Simulation summary

GGA-PBEsol predicts that the (110) surface of monoclinic Sn5SSe4 (C2/m) (7.9 Å thin film) (remark: doubtful: the cell, or its vacuum, may be too small for this result) has a surface formation energy of 0.39 J/m^2.

HISS gives an atomically thin sheet of MoWS3Se a calculated largest gap near EF of 2.236 eV and a calculated energy separation between the highest filled and lowest empty states of 2.236 eV.

HSE predicts that orthorhombic Pb4SSe2Te (Cmmm) has a calculated largest gap near EF of 0.713 eV and a calculated energy separation between the highest filled and lowest empty states of 0.713 eV.

PET-MAD-S 1.6+D3(BJ) (machine-learned potential) gives the (010) surface of Cs2NH5 (Cm) (4.4 Å film) a surface formation energy of 0.16 J/m^2.

GGA-PBEsol predicts that the (110) surface of HfZr3Pd2 (P4mm) (4.7 Å film) has a density of states N(E) averaged over approximately EF ± 0.2 eV of 1.194 states/eV per atom.

SevenNet-0 (machine-learned potential) predicts that the (100) surface of ScRuNiSi2 (I-4m2) (11.5 Å film) has a surface formation energy of 1.57 J/m^2.

r²SCAN gives v_In^{×} in tetragonal Sn5In4 (I4/mmm) (simulation box of 27 atoms) a mean outward displacement of first-shell atoms from the defect site of -0.042 Å and a max. displacement of host atoms of 0.253 Å.

GGA-PBEsol predicts that In_B in tetragonal dinickel boride (Ni2B) (I4/mcm) (substituted fraction x = 1/8) has a density of states N(E) averaged over approximately EF ± 0.4 eV of 0.724 states/eV per atom.